Simulation summary

amorphous gallium-zinc oxide (5:1 Ga:Zn), O atom (of those within 4 Å) whose 1s level changes most at an O vacancy (charge +2) / LAK ΔSCF on r2SCAN geometries (remark: not checked against measurements; a learned potential made the glass; some sites include a lasting rearrangement of the glass) / 1-standard-deviation spread of the O 1s XPS chemical shift over 7 sites 0.59 eV
MoCl adsorbed on the Si-terminated (10-11) surface of hexagonal MoSi2 / RPBE//rev-vdW-DF2 (remark: the same calculation in rev-vdW-DF2 missed its lab check) / formation energy relative to Mo(s), HCl(g) and H2(g) -0.91 eV